{"compound": "CCHCHCHCCHC(a) → CHCCHCHCHC(a) + C(a) on the rhodium (211) surface", "method": "harmonic transition-state theory on r2SCAN+rVV10//rev-vdW-DF2", "remark": "the same calculation in rev-vdW-DF2 missed its lab check on barriers; the slab's lower magnetic state isn't used", "log10 of the forward rate constant in s⁻¹ (200 °C)": -0.4, "log10 of the forward rate constant in s⁻¹ (300 °C)": 2.0, "log10 of the forward rate constant in s⁻¹ (400 °C)": 3.7, "log10 of the backward rate constant in s⁻¹ (300 °C, per site at unit coverages)": -4.0}
{"compound": "the reaction COOH* → CO* + OH* on Mo(110)", "method": "harmonic transition-state theory on optB88-vdW//rev-vdW-DF2", "remark": "the same calculation in rev-vdW-DF2 missed its lab check on barriers", "log10 of the forward rate constant in s⁻¹ (200 °C)": 9.9, "log10 of the forward rate constant in s⁻¹ (300 °C)": 10.4, "log10 of the forward rate constant in s⁻¹ (400 °C)": 10.8, "log10 of the backward rate constant in s⁻¹ (300 °C, per site at unit coverages)": -1.5}
{"compound": "decomposition of MoO₂NCl* to MoO₂Cl* + N* on the Mo/N-terminated (001) surface of β-Mo₂N", "method": "harmonic transition-state theory on RPBE//rev-vdW-DF2", "log10 of the forward rate constant in s⁻¹ (200 °C)": 5.1, "log10 of the forward rate constant in s⁻¹ (300 °C)": 6.5, "log10 of the forward rate constant in s⁻¹ (400 °C)": 7.5, "log10 of the backward rate constant in s⁻¹ (300 °C, per site at unit coverages)": 3.7}
{"compound": "dissociation of adsorbed TiCl₂ into adsorbed TiCl and Cl on the N/Ti-terminated TiN(100) surface", "method": "harmonic transition-state theory on RPBE//rev-vdW-DF2", "remark": "the saddle has no imaginary mode on a rigid slab", "log10 of the forward rate constant in s⁻¹ (200 °C)": -3.6, "log10 of the forward rate constant in s⁻¹ (300 °C)": -0.7, "log10 of the forward rate constant in s⁻¹ (400 °C)": 1.3, "log10 of the backward rate constant in s⁻¹ (300 °C, per site at unit coverages)": 10.2}
{"compound": "scission of surface-bound CH₂CH into surface-bound CH₂ and CH on Ru(101̄1)", "method": "harmonic transition-state theory on r2SCAN+rVV10//rev-vdW-DF2", "remark": "the same calculation in rev-vdW-DF2 missed its lab check on barriers", "log10 of the forward rate constant in s⁻¹ (200 °C)": 4.9, "log10 of the forward rate constant in s⁻¹ (300 °C)": 6.4, "log10 of the forward rate constant in s⁻¹ (400 °C)": 7.4, "log10 of the backward rate constant in s⁻¹ (300 °C, per site at unit coverages)": -4.0}
{"compound": "dissociation of adsorbed CH₃CO into adsorbed CH₃C and O on Ir(111)", "method": "harmonic transition-state theory on r2SCAN+rVV10//rev-vdW-DF2", "remark": "the same calculation in rev-vdW-DF2 missed its lab check on barriers", "log10 of the forward rate constant in s⁻¹ (200 °C)": -3.4, "log10 of the forward rate constant in s⁻¹ (300 °C)": -0.6, "log10 of the forward rate constant in s⁻¹ (400 °C)": 1.3, "log10 of the backward rate constant in s⁻¹ (300 °C, per site at unit coverages)": -2.4}
{"compound": "reaction NiCp2* → Ni(Cp)* + (Cp)* on Ni/Si-terminated NiSi(111)", "method": "harmonic transition-state theory on r2SCAN+rVV10//rev-vdW-DF2", "remark": "the same calculation in rev-vdW-DF2 missed its lab check on barriers; the saddle has no imaginary mode on a rigid slab; the saddle is mainly another motion than the bond's breaking", "log10 of the forward rate constant in s⁻¹ (200 °C)": -2.2, "log10 of the forward rate constant in s⁻¹ (300 °C)": 0.5, "log10 of the forward rate constant in s⁻¹ (400 °C)": 2.4, "log10 of the backward rate constant in s⁻¹ (300 °C, per site at unit coverages)": -24.5, "log10 of the reaction probability per collision from the gas (300 °C)": -3.3}
{"compound": "Cl atom transfer from adsorbed SiBr₂Cl to the Si-terminated C54-TiSi₂(111) surface, leaving SiBr₂*", "method": "harmonic transition-state theory on rev-vdW-DF2", "remark": "this method missed its lab check on barriers", "log10 of the forward rate constant in s⁻¹ (200 °C)": 10.5, "log10 of the forward rate constant in s⁻¹ (300 °C)": 10.9, "log10 of the forward rate constant in s⁻¹ (400 °C)": 11.2, "log10 of the backward rate constant in s⁻¹ (300 °C, per site at unit coverages)": 11.2}
{"compound": "splitting of adsorbed MoH₂ into adsorbed MoH and one hydrogen adatom on the silicon-terminated (101̄1) plane of hexagonal MoSi₂", "method": "harmonic transition-state theory on rev-vdW-DF2", "remark": "this method missed its lab check on barriers; the surface itself rearranges; an adsorbed atom has sunk below the surface; the barrier may be far too high, as the path may not begin at the reactant's lowest pose", "log10 of the forward rate constant in s⁻¹ (200 °C)": 9.3, "log10 of the forward rate constant in s⁻¹ (300 °C)": 10.1, "log10 of the forward rate constant in s⁻¹ (400 °C)": 10.6}
{"compound": "the reaction CH3CNCH3* → CH3NCCH2* + H* on Al-terminated RuAl(100)", "method": "harmonic transition-state theory on rev-vdW-DF2", "remark": "this method missed its lab check on barriers", "log10 of the forward rate constant in s⁻¹ (200 °C)": -0.8, "log10 of the forward rate constant in s⁻¹ (300 °C)": 1.5, "log10 of the forward rate constant in s⁻¹ (400 °C)": 3.1, "log10 of the backward rate constant in s⁻¹ (300 °C, per site at unit coverages)": 3.4}